[r²SCAN] tetragonal GaZrSe(100) surface (No. 129), 9.1 Å film: WF = 4.21 eV
[r²SCAN] tetragonal Zn5NbHf4(101) surface (No. 123), 6.5 Å film: WF = 4.11 eV
[HSE] iridium monoboride (IrB), (100)-oriented slab, about 8 Å thick, with Pt for the outermost Ir: WF = 5.17 eV
[HSE] tetragonal TaY4N5(110) surface (No. 79), 15.8 Å film: WF = 2.62 eV